hexagonal WMoTe4 in P-6m2
functional: optB88-vdW
formation enthalpy: -0.07 eV/atom

orthorhombic WMo3S8 in Pmm2
functional: rev-vdW-DF2
remark: doubtful: it includes the strain energy of another functional's geometry
formation enthalpy: -1.03 eV/atom